First-principles data

Task: estimate the SCAN result for Ag₃In (space group Pmm2, No. 25) (remark: doubtful: the k-mesh, or the interpolation on it, may be too coarse).
Answer: D(E) averaged from about 0.2 eV below to about 0.2 eV above EF 0.277 states/eV per atom

Task: estimate the HSE06 result for Sc₂CuAl₃ (space group R3̄m, No. 166).
Answer: D(E) averaged from about 0.2 eV below to about 0.2 eV above EF 0.531 states/eV per atom

Q: What does HSE12s give for 3R-NbSe2 (space group R3m) (-1% uniaxial strain along [11-20])?
A: The D(E) averaged from about 0.2 eV below to about 0.2 eV above EF is 0.761 states/eV per atom and the average electron speed at the Fermi level is 2.796 10⁵ m/s.

Task: estimate the AM05 result for Pt3Cu (space group Cmmm).
Answer: D(E) averaged from about 0.2 eV below to about 0.2 eV above EF 0.815 states/eV per atom and average electron speed at the Fermi level 5.078 10⁵ m/s

Task: estimate the LDA result for WAg₂Ni (space group Pmmm, No. 47).
Answer: D(E) averaged from about 0.2 eV below to about 0.2 eV above EF 0.796 states/eV per atom and average electron speed at the Fermi level 3.185 10⁵ m/s

Task: estimate the vdW-DF3-opt1 result for YIr2Al3 (space group P6/mmm).
Answer: D(E) averaged from about 0.2 eV below to about 0.2 eV above EF 0.549 states/eV per atom

Task: estimate the SCAN+rVV10 result for CuPd (space group P6̄m2, No. 187).
Answer: D(E) averaged from about 0.2 eV below to about 0.2 eV above EF 0.448 states/eV per atom and average electron speed at the Fermi level 6.553 10⁵ m/s

Task: estimate the PBEsol result for Ga₂N (space group R3̄m, No. 166).
Answer: D(E) averaged from about 0.2 eV below to about 0.2 eV above EF 0.191 states/eV per atom

Q: What does optB88-vdW give for PbSi₃Ge₄ (space group R3m, No. 160)?
A: The D(E) averaged from about 0.2 eV below to about 0.2 eV above EF is 0.132 states/eV per atom.

Q: What does HSE06 give for Cu₄As (space group I4/m, No. 87) (uniaxial [110] strain of -1.2%)?
A: The D(E) averaged from about 0.2 eV below to about 0.2 eV above EF is 0.242 states/eV per atom, the strain-induced change in total energy is 0.427 meV/atom and the uniaxial tensile stress (negative in compression) is -0.666 GPa.

Q: What does HSE06 give for AlC₂ (space group P6/mmm, No. 191) (cell parameters taken from AlB₂) (remark: doubtful: the k-mesh, or the interpolation on it, may be too coarse)?
A: The D(E) averaged from about 0.2 eV below to about 0.2 eV above EF is 0.363 states/eV per atom.

Q: What does PBEsol give for Nb₂Co (space group Fmmm, No. 69)?
A: The D(E) averaged from about 0.2 eV below to about 0.2 eV above EF is 1.169 states/eV per atom, the average electron speed at the Fermi level is 3.022 10⁵ m/s, the spin polarization near EF is -4.15 % and the largest single-site spin moment (m_max) is 0.200 μB.

Q: What does PBEsol give for Zr2Ti2PbSb (space group I4mm)?
A: The D(E) averaged from about 0.2 eV below to about 0.2 eV above EF is 0.842 states/eV per atom, the G_Hill is 52.78 GPa, the polycrystalline Young's modulus (Hill) is 138.0 GPa, the single-crystal elastic constant C11 is 154.8 GPa, the single-crystal elastic constant C12 is 103.2 GPa and the single-crystal elastic constant C13 is 90.71 GPa.

Task: estimate the LDA result for InGa3AsBi3 (space group R3m).
Answer: D(E) averaged from about 0.2 eV below to about 0.2 eV above EF 0.141 states/eV per atom

Task: estimate the HISS result for Ti₆Si₂P (space group P6̄2m, No. 189).
Answer: D(E) averaged from about 0.2 eV below to about 0.2 eV above EF 0.275 states/eV per atom

Task: estimate the PBEsol+D3 result for AgZnGaAl₂ (space group I4mm, No. 107) (cell parameters taken from MgZnGaAl₂).
Answer: D(E) averaged from about 0.2 eV below to about 0.2 eV above EF 0.308 states/eV per atom

Task: estimate the HSE06 result for full-Heusler LuPd₂Sn (cell parameters taken from ScPd₂Sn).
Answer: D(E) averaged from about 0.2 eV below to about 0.2 eV above EF 0.333 states/eV per atom and average electron speed at the Fermi level 7.275 10⁵ m/s

Task: estimate the HSE06 result for Fe5In (space group P-3m1).
Answer: D(E) averaged from about 0.2 eV below to about 0.2 eV above EF 0.467 states/eV per atom, spin polarization near EF -49.22 % and largest single-site spin moment (m_max) 3.132 μB

Task: estimate the r2SCAN result for Pd (space group R3̄m, No. 166).
Answer: D(E) averaged from about 0.2 eV below to about 0.2 eV above EF 2.261 states/eV per atom, average electron speed at the Fermi level 2.311 10⁵ m/s and structural energy difference ΔE relative to the fcc phase 29.56 meV/atom

Task: estimate the HISS result for V3W5 (space group Im-3m).
Answer: D(E) averaged from about 0.2 eV below to about 0.2 eV above EF 0.573 states/eV per atom

Q: What does r2SCAN+SOC give for WNi₄ (space group I4/m, No. 87) (uniaxial [110] strain of -1.2%)?
A: The D(E) averaged from about 0.2 eV below to about 0.2 eV above EF is 0.874 states/eV per atom.

Q: What does PBEsol give for SrNiAgGa (space group R3m, No. 160) (cell parameters taken from SrNiCuGa)?
A: The D(E) averaged from about 0.2 eV below to about 0.2 eV above EF is 0.522 states/eV per atom and the average electron speed at the Fermi level is 5.910 10⁵ m/s.

Q: What does r2SCAN give for ScHfIrAg (space group F4̄3m, No. 216)?
A: The D(E) averaged from about 0.2 eV below to about 0.2 eV above EF is 0.693 states/eV per atom, the average electron speed at the Fermi level is 3.959 10⁵ m/s, the Drude ħω_p (rms average over x, y and z) is 4.229 eV and the ⟨ρλ⟩ (orientational average) is 11.85 10⁻¹⁶ Ω m².

Q: What does AM05 give for In7Sn2 (space group P-31m) (+1.6% biaxial strain in the (11-20) plane)?
A: The D(E) averaged from about 0.2 eV below to about 0.2 eV above EF is 0.449 states/eV per atom, the strain-induced change in total energy is 3.149 meV/atom and the average in-plane normal stress (+ tensile, − compressive) is 1.290 GPa.